DFT-r2SCAN predicts that ordered Ta0.5Nb0.5Co3 (Pmm2, no. 25) has an atomic volume of 12.4 Å^3/atom.

DFT-r2SCAN gives Ti4C2As (Cmcm, no. 63) a mean imaginary part of the interband dielectric function from 800 to 2500 nm of 35.

DFT-r2SCAN gives Ca2Ir3PdGe4 (P-4m2, no. 115) an interband imaginary permittivity ε″ at 0.5 eV of 70, an interband imaginary permittivity ε″ at 0.75 eV of 60, an interband imaginary permittivity ε″ at 1 eV of 43, an interband imaginary permittivity ε″ at 1.25 eV of 38, an interband imaginary permittivity ε″ at 1.5 eV of 31 and an interband imaginary permittivity ε″ at 2 eV of 12.

DFT-r2SCAN predicts that Ca3Gd4O9 (R3, no. 146) has a gadolinium 5d occupation number per atom of 1.3, a normalized first moment of the occupied Gd 5d projected density of states about the VBM of -2.07 eV, a gadolinium 4f occupation number per atom of 7.1, a normalized first moment of the occupied Gd 4f projected density of states about the VBM of -1.96 eV, an oxygen 2p occupation number per atom of 5.0 and a normalized first moment of the occupied O 2p projected density of states about the VBM of -1.48 eV.